Computed values

polar o-ZrO₂ with 6.25% of the cations replaced by Sn (+2% biaxially strained (111) film, disorder represented by a single Zr₃₀Sn₂O₆₄ SQS, concerted polarization flip via Pbcm as the oxygens pass between cations from one side of their plane to the other) was studied in HSE06 on r2SCAN+rVV10 geometries, where its computed band gap (at the transition state) equals 5.15 eV.

Within HSE06 on r2SCAN+rVV10 geometries, perovskite SrTiO₃ with 1 Bi_Sr and 1 Na_Sr substitutions in 8 formula units (lowest-energy configuration found, zero stress, space group P1) (remark: not checked against measurements; functionals give different space groups) is found to have a computed band gap of 3.57 eV.

Within HSE06 on r2SCAN+rVV10 geometries, polar orthorhombic (Pca21) ZrO₂ with Ca on 3.12% of the cation sites and W on 3.12% of the cation sites (zero stress, single Zr₃₀CaWO₆₄ SQS, homogeneous polarization switching via the tetragonal phase) is found to have a computed band gap (at the transition state) of 4.18 eV.

Within DFT (LDA), ZrO₂, orthorhombic Pbca, antipolar, V_O site fraction 1.56%, uncompensated (clamping: polar-phase (001) plane at 0% biaxial strain, orientation: lowest in energy for this phase, cell: Zr₃₂O₆₃) (remark: not checked against measurements) is found to have a computed band gap (counting any defect levels) of 1.26 eV.

Within HSE06 on r2SCAN+rVV10 geometries, ZrO₂:Ga (Pca2₁, 12.5% cation-site substitution, 3.12% of O sites vacant for charge balance) (Zr₂₈Ga₄O₆₂ SQS supercell, one configuration, matched to the polar phase's (111) plane at 0% biaxial strain, own lowest-energy orientation) (remark: not checked against measurements; the best-oriented polar phase is strongly distorted) is found to have a computed band gap (counting any defect levels) of 5.39 eV.

layered hexagonal Al₀.₆₇Sc₀.₃₃N co-doped with 4.17 cat% Zn and 4.17 cat% Si, held flat (no applied stress, one SQS realization with cell contents Al₂₈Sc₁₆Si₂Zn₂N₄₈) was studied in HSE06 on r2SCAN+rVV10 geometries (remark: this method missed its lab check), where its computed band gap (counting any defect levels) equals 2.85 eV.

Within HSE06 on r2SCAN+rVV10 geometries, strontium and molybdenum co-doped HfO₂, antipolar orthorhombic phase (Pbca), at 6.25% and 6.25% of cation sites, respectively (no applied stress, one SQS realization with cell contents Hf₂₈Sr₂Mo₂O₆₄) (remark: not checked against measurements) is found to have a computed band gap (counting any defect levels) of 2.92 eV.

ZnS:Cd (33.3 cat%), layered hexagonal structure with the layers fixed flat (no applied stress, one SQS realization with cell contents Zn₃₂Cd₁₆S₄₈) was studied in HSE06 on r2SCAN+rVV10 geometries (remark: this method missed its lab check), where its computed band gap (counting any defect levels) equals 2.53 eV.